First-principles data

Calculations on K3Y2CrSe6 (C2/m) with DFT-HSE06 yield a calculated band gap of 2.05 eV.

Calculations on GaZn3LuO6 (#160) with DFT-r2SCAN yield a calculated band gap of 2.01 eV.

Calculations on CsNH4O (#14) with r2SCAN+rVV10 yield a calculated band gap of 4.82 eV.

Calculations on NiGdGe3 (#65) with DFT-r2SCAN yield a calculated band gap of 0.00 eV.

With DFT-HSE06, we obtain for Cs3NbOS3 (R3m) a calculated band gap of 3.74 eV.

Calculations on VP4O12 (#12) with DFT-HSE06 yield a calculated band gap of 2.96 eV.

With DFT-r2SCAN, we obtain for CoFeLa2Si2 (#115) a calculated band gap of 0.00 eV.

With DFT-HSE06, we obtain for IrY4Te2Se (#10) a calculated band gap of 0.00 eV.

Calculations on Sn2La5Si2 (#64) with DFT-r2SCAN yield a calculated band gap of 0.00 eV.

Calculations on MoLi3Cl6 (#163) with r2SCAN+U yield a calculated band gap of 3.87 eV.

With DFT-HSE06, we obtain for V3UO10 (#2) a calculated band gap of 2.29 eV.

With DFT-HSE06, we obtain for K3BrF6 (#14) a calculated band gap of 5.03 eV.

Calculations on Mn4MgCuO8 (#1) with r2SCAN+U yield a calculated band gap of 0.61 eV.

With DFT-HSE06, we obtain for HfZrN2 (R-3m) a calculated band gap of 0.00 eV.

With DFT-HSE06, we obtain for MnYSr2S5 (#36) a calculated band gap of 0.82 eV.

Calculations on V2SrSbO8 (#12) with DFT-HSE06 yield a calculated band gap of 0.00 eV.

Calculations on Sc2Gd2BaO7 (#136) with DFT-HSE06 yield a calculated band gap of 5.25 eV.

With r2SCAN+U, we obtain for NpSr2K2O6 (#12) a calculated band gap of 3.06 eV.

Calculations on Rh2NaGeAs (#107) with DFT-HSE06 yield a calculated band gap of 0.00 eV.

With DFT-HSE06, we obtain for CmBr2F (#160) a calculated band gap of 4.72 eV.

With DFT-HSE06, we obtain for BaCa2MnSe4 (Cmcm) a calculated band gap of 2.54 eV.

Calculations on MnLiK2H6 (#164) with DFT-HSE06 yield a calculated band gap of 2.79 eV.

With DFT-HSE06, we obtain for AuMgRbSe2 (#67) a calculated band gap of 2.92 eV.

Calculations on NiMgGe (#62) with DFT-HSE06 yield a calculated band gap of 0.00 eV.